orthorhombic CuIn4 (110) surface (Ccce), d_slab = 11.0 Å
functional: PET-OMAD-S (machine-learned potential)
surface formation energy: 0.62 J m-2

beta-trisilicon tetranitride (0001) surface, d_slab = 4.4 Å
functional: PBEsol+D3(BJ)
remark: doubtful: it includes the strain energy of another functional's geometry
surface formation energy: 3.37 J m-2
measured: Si3N4 (phase not stated): mean surface energy 1.8 J/m² (clean powder)

CuPt-ordered InGaAs2 (R3m), (11-20) surface, 4.2 Å film
functional: DFT (PBEsol)
surface formation energy: 0.47 J m-2

trigonal Ge2SiC (11-20) surface (P3m1), d_slab = 7.2 Å
functional: SevenNet-l3i5 (machine-learned potential)
surface formation energy: 0.70 J m-2

W2MoN3 (Cm), (010) surface, 8.6 Å film
functional: PET-MAD-S 1.6 (machine-learned potential)
surface formation energy: 1.97 J m-2

cubic AgCo3 (111) surface (Pm-3m), d_slab = 6.4 Å
functional: EAM (force field)
surface formation energy: 1.48 J m-2

ferroelectric sodium nitrite (110) surface, d_slab = 9.1 Å
functional: DFT (PBE)
surface formation energy: 0.10 J m-2

tetragonal iron digermanide (101) surface (I4/mcm), d_slab = 5.6 Å
functional: MACE-MPA-0 (machine-learned potential)
remark: not the ground state
surface formation energy: 1.04 J m-2

hexagonal LaYAl6 (11-20) surface (P-6m2), d_slab = 16.1 Å
functional: DFT (PBE)
remark: doubtful: it includes the strain energy of another functional's geometry
surface formation energy: 1.24 J m-2

monoclinic B4N3P (010) surface (Cm), d_slab = 5.4 Å
functional: PET-MAD-S 1.6 (machine-learned potential)
surface formation energy: -1.23 J m-2

anosovite-type tritantalum pentanitride (001) surface, d_slab = 15.4 Å
functional: BLYP
remark: doubtful: it includes the strain energy of another functional's geometry
surface formation energy: 1.28 J m-2

MnP-type platinum monosilicide (100) surface, d_slab = 14.0 Å
functional: PET-OMat-S (machine-learned potential)
surface formation energy: 1.31 J m-2